First-principles data

[r2SCAN+rVV10] CrCuSrAs₂ (100) in I4̄m2, 8.0 Å thick layer: magnetization M = 0.60 Bohr magnetons per atom
[r2SCAN+rVV10] Y₃Si₂ in P4/mbm: density of states within about 0.4 eV of the Fermi energy = 0.758 states/eV per atom
[HSE06] Zn₃NiPt₂La₃ in P6̄2m: density of states within about 0.4 eV of the Fermi energy = 0.549 states/eV per atom
[r²SCAN] ordered Mg₀.₅Zn₀.₅O (100) in P4̄m2, 8.1 Å thick layer: valence band maximum below the vacuum level = 5.74 eV
[r2SCAN+D3(BJ)-ATM] VHf₃S₈ in P2/m, Nb replacing Hf (site 1 of 3), site fraction 1/6: density of states within about 0.4 eV of the Fermi energy = 0.311 states/eV per atom, spin polarisation in the vicinity of the Fermi level = 66.62 %, total spin moment per cell = 2.848 μ_B, largest local magnetic moment (spin contribution) = 1.309 μ_B
[HSE06] MgGaSnN3 in Cc, neutral Mg-on-Sn antisite, 36-atom cell, from the pure elements: E_f = 2.23 eV
[PBEsol] MoMnP₂ (112̄0) in P6₃/mmc, 6.4 Å thick layer: surface energy σ = 2.38 J/m2
[PBEsol] AgFr₂SbCl₆ in Fm3̄m, neutral native Cl interstitial, 30 atoms per supercell (remark: doubtful: the moment doesn't fit the electron count, so bands are partly filled on this k-mesh): calculated max. energy gap near EF = 1.183 eV, calculated E_LUMO − E_HOMO = 0.000 eV